Computed values

[PBEsol] Sr₂AlO₄ (I4/mmm), (1 0 0) face, 9.4 Å thick: mean density of states in a window of roughly ±0.2 eV centred on EF = 0.950 states/eV per atom
[HSE06] L10 AuCu (P4/mmm), (1 0 1) face, 19.9 Å thick: calculated energy gap = 0.0 eV
[r2SCAN] In6Ga2P3As5 (P1), neutral As vacancy (site 2 of 5), 32-atom cell, from the pure elements: energy of formation = 2.7 eV
[N12] MgHgTe2 (I-42d): cell volume per atom = 34 A^3/atom
[HSE06] MnRuNiGa (F-43m), (110) surface, 6.2 Å film (remark: doubtful: it includes the strain energy of another functional's geometry): E_surf = 1.9 J/m2
[PBEsol] Ti₆Al₂O (P3̄m1), (0001) face, 9.3 Å thick: calculated energy gap = 0.0 eV
[r2SCAN-L] BaPdN (P4₂/mmc), O-on-N substitution, 1/8 substitution: mean density of states in a window of roughly ±0.4 eV centred on EF = 0.490 states/eV per atom
[r2SCAN] CaRhN (P4/mmm), (1 1 0) face, 7.5 Å thick: E_surf = 0.9 J/m2
[r2SCAN-L] TiNbCo₂Al₁₀ (I4/mmm): mean density of states in a window of roughly ±0.4 eV centred on EF = 0.448 states/eV per atom
[rev-vdW-DF2] AlB₃N₂P₂ (Cm), 2D slab, 2-layer stack: energy of cleavage = 0.4 J/m2
[r2SCAN] AgIn2Sn2 (I4mm): cell volume per atom = 25 A^3/atom
[PBEsol] BaCaRuAlO₆ (F4̄3m) (remark: not the ground state): heat of formation = -2.3 eV/atom
[LDA] Cs₂AgPbBr₆ (I4/m): cell volume per atom = 33 A^3/atom
[r2SCAN] Ag₃Cu₂Al₃ (P3m1): mean density of states in a window of roughly ±0.2 eV centred on EF = 0.290 states/eV per atom
[PBEsol+D3(BJ)] Cu3AsS4 (I-42m): mean density of states in a window of roughly ±0.4 eV centred on EF = 0.252 states/eV per atom
[r2SCAN+SOC] HfRh₂Al₅ (I4/mmm), (1 0 0) face, 10.1 Å thick: work function φ = 4.6 eV
[r2SCAN+D3(BJ)] InGa2P3 (C2/m), (100) surface, 11.9 Å film: ionisation energy = 4.8 eV
[r2SCAN] Hf₆Zr₂C₃N₅ (Cm), neutral N-site vacancy (site 1 of 5), 48 atoms/cell: mean density of states in a window of roughly ±0.4 eV centred on EF = 0.245 states/eV per atom
[r2SCAN] V9Cu (Cmmm): mean density of states in a window of roughly ±0.2 eV centred on EF = 1.313 states/eV per atom
[PBEsol] CaAl₂O₄ (P2₁/m), Re-on-Al substitution (site 1 of 2), 1/8 substitution: substitution energy = 7.2 eV
[r2SCAN] Hf2NiSi2 (P4/mbm): bulk modulus B0 = 169 GPa
[HSE03] Fe₂IrAl₃ (P4/mmm), (1 1 0) face, 8.2 Å thick (remark: doubtful): work function φ = 4.6 eV
[TM] Rb₂LiRhH₆ (P3̄m1), (112̄0) face, 11.8 Å thick (remark: doubtful: it includes the strain energy of another functional's geometry): E_surf = 0.4 J/m2
[PBEsol] Cd₅ZnS₆ (Pm), neutral Cd-site vacancy (site 2 of 5), 24 atoms/cell: calculated largest energy gap near the Fermi level = 1.227 eV, calculated E_gap (HOMO-LUMO) = 0.000 eV